First-principles data

1. RbLiHfSe3 (space group Cmcm): PBEsol, on the structure from r²SCAN electronic permittivity in PBEsol 7.31
2. CsLuF4 (space group Cmcm): PBEsol, on the structure from r²SCAN electronic permittivity in PBEsol 2.16